surface reaction MoCl5* + SiCl3* → MoCl4* + SiCl4* on the Si-terminated (10-11) surface of hexagonal MoSi2 | harmonic transition-state theory on optB88-vdW//rev-vdW-DF2 (remark: the same calculation in rev-vdW-DF2 missed its lab check on barriers; the surface itself rearranges; further bonds break past the saddle) | log10 of the forward rate constant in s⁻¹ (200 °C, per site at unit coverages) 3.0 | log10 of the forward rate constant in s⁻¹ (300 °C, per site at unit coverages) 4.8 | log10 of the forward rate constant in s⁻¹ (400 °C, per site at unit coverages) 6.0 | log10 of the backward rate constant in s⁻¹ (300 °C, per site at unit coverages) 5.2